compound, symmetry, case, theory, result
MgBa3Te2S3, "P6_3/m, no. 176", "temperature: 600, bands: hse06, doping: 19", "Boltzmann transport at a constant relaxation time (r2SCAN's bands fitted to HSE06's, with spin-orbit coupling)", Seebeck coefficient at 600 K and an electron concentration of 10¹⁹ cm⁻³ in the constant relaxation time approximation -425 uV/K; conductivity effective mass m*c for 10¹⁹ cm⁻³ n-type doping at 600 K 0.16 m_e; Fermi surface complexity factor at an electron concentration of 10¹⁹ cm⁻³ and 600 K 24.4; maximum n-type power factor at 600 K (τ = 10 fs) 89.6 μW/(cm K²); maximum n-type power factor along the best axis at 600 K (τ = 10 fs) 268.7 μW/(cm K²); n-type power factor anisotropy at 600 K (best-axis peak over worst-axis value at the same doping) 1000
Zn2BeNi3, "P4/mmm, no. 123", -, "r2SCAN, harmonic", "min ω_opt(Γ) (r2SCAN, < 0 if imaginary) 121 cm-1; highest Γ-point phonon frequency without LO-TO splitting (r2SCAN) 497 cm-1; lowest r2SCAN vibrational frequency among modes that double the unit cell (negative for an imaginary mode) 65 cm-1; frequency of the most unstable phonon mode from r2SCAN (negative, or 0 if all modes are stable) 0 cm-1; upper limit of the r2SCAN phonon spectrum 498 cm-1; first moment of the normalized r2SCAN phonon density of states 237 cm-1"
AuSi2AsP2, "Cmc2_1, no. 36", -, "HSEsol, of the electrons alone, at long wavelengths", n_max − n_min 0.105; index of refraction (n) 3.717
Bi3Ga4Sb, "I-42m, no. 121", -, r2SCAN meta-GGA, net magnetization 0.00 Bohr magnetons per atom
TiLa2BaO6, "Pc, no. 7", -, r2SCAN meta-GGA, ΔHf -3.46 eV atom⁻¹
Na3Li2SrNbNiAs4, Pm, -, r2SCAN+rVV10, average volume per atom 21.5 Å³/atom
manganese carbodiimide, "R-3m, no. 166", temperature: 300, "Boltzmann equation in PET-OMat, on a structure that the potential relaxed and DFT didn't", "average phonon linewidth-to-frequency ratio at room temperature from the Boltzmann transport equation with a machine-learned interatomic potential 2.00 %; coherence (tunnelling) conductivity normalised to total κL at room temperature (BTE, MLIP force constants) 2.00 %; 4ph share of the total scattering rate of heat-carrying phonons at room temperature (phonon BTE with an ML potential) 18.0 %; phonon mean free path at which the normalized cumulative κL reaches 0.5 (BTE with an MLFF, T = 300 K) 12.1 nm"
Os3ReBaSi4, "Pm, no. 6", -, r2SCAN meta-GGA, average volume per atom 17.5 Å³/atom